Computed values

When ordered Cs0.75Rb0.25PbI3 in Pm, monoclinic is calculated with MACE-MPA-0 (machine-learned potential), the incompressibility is 10 GPa.
When PbCd2S2Te in Imm2, orthorhombic is calculated with PBEsol (remark: doubtful: it relaxed to a cell whose proportions differ from the given one's by over 8%), the incompressibility is 29 GPa.
We ran PBEsol on KAcPH in P4/nmm and found that its incompressibility is 47 GPa.
We ran BEEF-vdW on ScCsTe2 in P63/mmc, hexagonal and found that its incompressibility is 27 GPa.
We ran PBEsol on SnHfCd2O6 in R3, rhombohedral and found that its incompressibility is 177 GPa.
When ordered MnFeIn0.5Ga1.5 in Fmmm, orthorhombic is calculated with r²SCAN (remark: not the ground state; doubtful), the incompressibility is 102 GPa.
We ran PBEsol on cadmium(II) selenide (CdSe) in Fm-3m, cubic (at a pressure of 1 GPa) and found that its incompressibility is 76 GPa. When CdSe (6-coordinate, Fm-3m) is measured, the bulk modulus is 74 GPa (high-pressure phase).
When AlGaInN3 in Cm, monoclinic is calculated with PBEsol, the incompressibility is 172 GPa.
When SrMgZn4 in P6/mmm is calculated with PBEsol, the incompressibility is 53 GPa.
We ran PBEsol on PdRuZr4 in P4/mmm, tetragonal and found that its incompressibility is 142 GPa.
When ordered Ba0.5Ca0.5 in Pm-3m, cubic is calculated with r²SCAN, the incompressibility is 11 GPa.
When BaAu2P2 in P21/m is calculated with PET-OMat-S (machine-learned potential), the incompressibility is 80 GPa.
We ran MACE-MPA-0 (machine-learned potential) on InZnAg2 in Cmmm, orthorhombic and found that its incompressibility is 63 GPa.
When Ti5NbC2N4 in Amm2 is calculated with PBEsol, the incompressibility is 232 GPa.
We ran PBEsol on Pt2Zr in I4/mmm, tetragonal and found that its incompressibility is 206 GPa.
When PbSnHf2O8 in C2, monoclinic is calculated with MACE-MPA-0 (machine-learned potential) (remark: doubtful), the incompressibility is 172 GPa.
We ran PET-MAD-S 1.6 (machine-learned potential) on NaSrBa2 in P4mm, tetragonal and found that its incompressibility is 8 GPa.
When AgPSnS4 in Imma, orthorhombic is calculated with PET-OMAD-S (machine-learned potential), the incompressibility is 69 GPa.
We ran PET-OMat-S (machine-learned potential) on AgCrTe4 in P2/m, monoclinic (remark: not the ground state) and found that its incompressibility is 25 GPa.
We ran PBEsol on Ga2YLaSi2 in P-3m1, trigonal and found that its incompressibility is 83 GPa.
We ran PBEsol on MoTa2W3 in P4/mmm and found that its incompressibility is 279 GPa.
We ran PET-OMat-S (machine-learned potential) on Zn2Ni2NbTi in P-3m1, trigonal and found that its incompressibility is 149 GPa.
We ran HISS on ordered La2Se1.5S1.5 in Pmc21, orthorhombic and found that its incompressibility is 67 GPa.
When Na4KRbH6 in C2/m, monoclinic is calculated with PBEsol, the incompressibility is 18 GPa.
We ran PET-OMat-S (machine-learned potential) on SnZr2N in R3m, rhombohedral and found that its incompressibility is 138 GPa.
We ran HSE06 on AgAl3Ti4 in I4/mmm, tetragonal and found that its incompressibility is 122 GPa.
When AlCuCoW in P4mm, tetragonal is calculated with PET-OMat-S (machine-learned potential), the incompressibility is 185 GPa.
When SrAl2SiSn in P3m1 is calculated with PET-OMAD-S (machine-learned potential), the incompressibility is 47 GPa.
When RhAsTe in Pmn21, orthorhombic is calculated with PBEsol, the incompressibility is 131 GPa.
We ran rev-vdW-DF2 on B2 ZnSc and found that its incompressibility is 77 GPa.
When HfPd6In in P4/mmm is calculated with PBEsol, the incompressibility is 185 GPa.
When ordered MgS0.6Se0.4 in I-4m2, tetragonal is calculated with PET-OMat-S (machine-learned potential), the incompressibility is 50 GPa.